Calculated properties

Crystal & Case & Theory & Result \\
\hline
gaseous LaBr2(NH2)⁺ & doublet, cation of: amidodibromolanthanum & ωB97X-D3(BJ) & highest Hirshfeld spin population on one Br atom 0.18; Hirshfeld spin population on the amido ligand 0.82 \\
gaseous AlBr3(NHMe2)⁺ & doublet, cation of: tribromo(dimethylamine)aluminium & ωB97X-D3(BJ) & highest Hirshfeld spin population on one Br atom 0.49; Hirshfeld spin population on the dimethylamine ligand 0 \\